{"formula": "hydroxylated (-111) surface of monoclinic ZrO2, with 4.5 bridging OH groups per nm²", "case": "reaction O-H* + RuCpEt(CO)2 → O-RuEt(CO)2* + CpH (RuCpEt(CO)2 = dicarbonyl(cyclopentadienyl)(ethyl)ruthenium), A = 1.33 nm² per cell", "xc": "r²SCAN+rVV10", "remark": "not checked against measurements", "reaction energy to the adsorbed products, relative to the separated reactants [eV]": 0.23, "ΔE, separated reactants → separated products [eV]": 1.21, "reaction energy between isolated reactants and isolated products, surface annealed [eV]": 0.57, "desorption energy of the gaseous by-product [eV]": 0.98}
{"formula": "the aqueous cleavage of the Si-H bond of SiH(SiH3)2-H (a cluster model of silicon) by HF with H3O⁺", "case": "3 further explicit waters, etchant at 1 mol/L, its parts already together, direct path with no adduct", "xc": "PBE0-D3(BJ)/SMD//B3LYP-D4", "remark": "this method missed its lab check", "Gibbs energy of activation at 25 °C taken as the largest increase from the reactants or any preceding minimum [kJ/mol]": 99.1, "lg(k/s⁻¹) per bond from Eyring theory at 25 °C and c(preassociated etchant) = 1 mol/L": -4.6}
{"formula": "amorphous In-Ga-Zn oxide (In:Ga:Zn = 3:1:2)", "case": "In atom (bonded to 6 O at 2.09 to 2.55 Å), defect-free, quenched sample 4", "xc": "r²SCAN with semicore states", "remark": "such values missed their lab check, which had only other elements; a learned potential made the glass", "C_Q(¹¹⁵In) [MHz]": 227}
{"formula": "Pt (111), bare", "case": "reaction MoOF4 → MoOF3* + F*, 1.07 nm² periodic slab, gas held at 10 Pa", "xc": "transition-state theory on r²SCAN+rVV10", "remark": "this method missed its lab check on sticking probabilities; its electronic state is in doubt", "log10 of the prefactor of the reaction from the adsorbed state in s⁻¹ at 250 °C": 12.1, "log10 k_fwd (k_fwd in s⁻¹, adsorbed reactant) at 250 °C": 5.0}
{"formula": "gaseous RuClBr2", "case": "name: dibromochlororuthenium", "xc": "ωB97M-V//ωB97X-D3(BJ)", "ΔE_relax (anion, neutral geometry → anion geometry) [eV]": -0.71}
{"formula": "bare W(110)", "case": "reaction WCl5 → WCl4* + Cl* at a full inhibitor layer of acetic acid (bound by AcOH → C2H3O2* + ½ H2; 7.4 per nm²), less one molecule per cell,, 1.48 nm² cell", "xc": "r²SCAN+rVV10", "remark": "not checked against measurements; the adsorbed precursor is ionized, so this holds only at about one per cell; the inhibitors move aside, over an unknown barrier", "activation barrier relative to the adsorbed state [eV]": 1.86}
{"formula": "slab model of the monoclinic HfO2 (101) surface (P21/c, free-standing, 5 cation layers)", "case": "uncovered surfaces", "xc": "r²SCAN+rVV10", "remark": "not checked against measurements", "surface energy γ (mean of both faces) [J/m^2]": 2.10, "energy above the bulk monoclinic (P21/c) polymorph [meV per cation]": 1068.9, "magnitude of the vacuum-level step across the film [eV]": 0.72}
{"formula": "the reaction MoO2(acac)2* + O* → MoO2(CH3C(O)CHC(CH2)O)(acac)* + OH* on Mo(111)", "case": "acac: acetylacetonate", "xc": "optB88-vdW//rev-vdW-DF2", "remark": "this method puts whole depositions too far uphill", "ΔE_rxn (species adsorbed separately) [eV]": -0.59}
{"formula": "Al1 Os1", "sg": "Pm-3m", "case": "diffusion of interstitial fluorine, highest saddle point along the three-dimensional migration path, F adjacent to 2 Al and 3 Os", "xc": "DFT-r2SCAN", "Bader charge on F [e]": -0.90, "fluorine atomic volume V from Bader partitioning [Å3]": 8.1}
{"formula": "CH2 on the bare ruthenium (0001) surface", "case": "undissociated, 0.99 molecules/nm²", "xc": "RPBE", "shortest C_ads–Ru_surf bond distance [Å]": 2.08}
{"formula": "glassy InGaZnO4", "case": "Zn atom (bonded to 4 O; 3.88 Å from the defect) at interstitial H (charge +1; as a hydroxyl; nearest metals Zn at 2.2 Å, Ga at 2.4 Å, In at 2.7 Å, Ga at 2.8 Å and In at 2.9 Å)", "xc": "LAK on r²SCAN geometries", "remark": "such values missed their lab check; a learned potential made the glass", "zinc-67 quadrupolar coupling C_Q [MHz]": -18.5}
{"formula": "C on O's site in a stack of orthorhombic Hf0.5Zr0.5O2 between W(001) electrodes with 6.0 more O per nm²", "case": "at interface 1, in the electrode monolayer next to the oxide, with 1 W–defect and 2 Zr–defect bonds, 7.5×10¹³ cm⁻²", "xc": "LAK", "remark": "one site in one model; the defect moves or rebonds away from this site; not checked against measurements", "energy to form the defect with electrons exchanged at the electrode Fermi level and atoms with graphite and free O2 molecules [eV]": 4.70}
{"formula": "gas-phase reaction Zr(NEtMe)4 → ZrH(NEtMe)3 + MeN=CHMe", "xc": "ωB97M-V//PBE0-D3(BJ)", "remark": "not checked against measurements", "enthalpy of reaction at 298 K [kJ/mol]": 161.1, "ΔG_rxn at 298 K and 1 bar [kJ/mol]": 112, "ΔG_rxn at 500 K and 1 bar [kJ/mol]": 75, "ΔG_rxn at 700 K and 1 bar [kJ/mol]": 38}
{"formula": "the gas-phase dissociative ionization e⁻ + AlMe(O2CH) → AlMe⁺ + O2CH + 2 e⁻", "xc": "ωB97M-V//ωB97X-D3(BJ)", "remark": "not checked against measurements", "0 K thermochemical limit for the reaction [eV]": 11.83}
{"formula": "LaF3 (0001)", "case": "ligand transfer F* + Hacac → acac* + HF, which hands acac to a top La atom (originally bonded to 9 F), surface area of 1.33 nm² per cell", "xc": "r²SCAN+rVV10", "remark": "not checked against measurements", "E_ads of the reactant prior to reaction (more negative = stronger binding) [eV]": -1.30, "ΔE_r between separated reactants and separated products, surface in its lowest-lying structure found [eV]": -0.02}
{"formula": "amorphous 1:3:2 indium-gallium-zinc oxide", "case": "Zn atom (neighbours O at 1.88, 2.02 and 2.27 Å; H at 1.57 Å; nearest metal Zn at 3.11 Å; 1.57 Å from the defect) at an O vacancy holding two H (charge 0; as two H on metals; the missing O was bonded to 1 Ga and 3 Zn; nearest metals Ga at 1.8 Å, Zn at 2.0 Å, Zn at 2.2 Å, Zn at 2.2 Å and Ga at 3.0 Å)", "xc": "r²SCAN ΔSCF", "remark": "not checked against measurements; a learned potential made the glass", "E_B(Zn 2p) − ⟨E_B(Zn 2p, defect-free film)⟩ [eV]": 0.23}
{"formula": "diamond cubic Si", "sg": "Fd-3m", "case": "substitutional manganese dopant (Mn_Si), charge -2, spin 5/2, about Td symmetry, nucleus: Si with 4 Si at 2.33 to 2.36 Å, 3.87 Å from the atom with the most spin, mean of 12 alike", "xc": "DD-PBE0 on HSE06 geometries", "atomic spin population (Voronoi partitioning) [electrons]": 0.020}
{"formula": "NH2/NH-terminated amorphous Si3N4 (4.3 NH2/nm², 4.3 NH/nm²)", "case": "reaction N-H* + Si2Cl6 → N-Si(SiCl3)Cl2* + HCl, 1.16 nm² periodic slab, gas held at 10 Pa", "xc": "transition-state theory on rev-vdW-DF2//r²SCAN+rVV10", "remark": "this method missed its lab check on sticking probabilities; its edge-sharing tetrahedra may be unusually reactive; one patch of a glass that a learned potential made; the adsorbed by-product has given its proton to another atom; the slab has a lower form", "log10(k_rev/s⁻¹) at 250 °C": 6.5}
{"formula": "a-SiO2 after densification", "case": "one H2 molecule, at one cell's limiting aperture, a ring window of 10 Si and 10 O atoms, centered 1.84 Å from the closest atom of the undeformed glass, nearest contact H–O 2.16 Å", "xc": "r²SCAN+rVV10", "remark": "the glass is a bond-switching model", "diffusion jump length λ [Å]": 6.3, "maximum host-atom displacement between the endpoints of the migration step [Å]": 0.2, "E_m of that single hop from its higher-energy site (coarser settings) [eV]": 0.33, "hopping barrier for that one jump from its deeper minimum, using coarser settings [eV]": 0.81}
{"formula": "gaseous Si(SiMe3)F3", "case": "name: trifluoro(trimethylsilyl)silane", "xc": "ωB97X-D3(BJ)", "energy of zero-point vibrations [eV]": 3.312}
{"formula": "alpha-Al2O3", "sg": "R-3c", "case": "cobalt substitutional on aluminum (Co_Al), neutral defects, 1 × 10²⁰ cm⁻³, directionally averaged", "xc": "HSE06 (partly with r²SCAN force constants) + T-matrix and Boltzmann transport", "remark": "the same calculation in r2SCAN missed its lab check", "κ_L (300 K, defect mass perturbation only) [W/m·K]": 34.1, "lattice thermal conductivity at room temperature with defect scattering from force-constant changes only [W/m·K]": 36.3}
{"formula": "adsorbed layer of oxygen atoms on the mixed Mo–N termination of beta-Mo2N(001)", "case": "in-plane cell area 1.08 nm²", "xc": "rev-vdW-DF2", "remark": "not checked against measurements", "average formation energy per adsorbate at a coverage of 14.8 nm⁻², relative to gas-phase O2 [eV]": -2.78, "average formation energy per adsorbate at a coverage of 16.7 nm⁻², relative to gas-phase O2 [eV]": -2.72}
{"formula": "bare rutile TiO2(110)", "case": "ordered monolayer of the phosphonic acid C12H27O3P (R-PO(OH)2 → RPO3H* + H*, R = dodecyl, H* on a surface anion), surface density 3.49 molecules per nm², 2 in each cell", "xc": "optB88-vdW on rev-vdW-DF2 geometries", "remark": "not checked against measurements; sensitive to the slab's thickness; protons moved, so the layer isn't quite the equation's product", "energy change per molecule on reaction of the gas with the uncoated surface (negative if energy is released) [eV]": -3.85}
{"formula": "4-layer stack of BN in Ab Bc Ab Bc stacking", "case": "atomic planes listed from the bottom, A/B/C for anions and a/b/c for cations", "xc": "rev-vdW-DF2", "remark": "not checked against measurements", "lattice constant set equal to that of the freestanding monolayer [Å]": 2.509, "interlayer binding energy E_b per interface [meV/Å^2]": 21.15, "potential step ΔV (upper minus lower vacuum) [mV]": 133.8, "vertical 2D polarization (up is positive) [pC/m]": 1.185}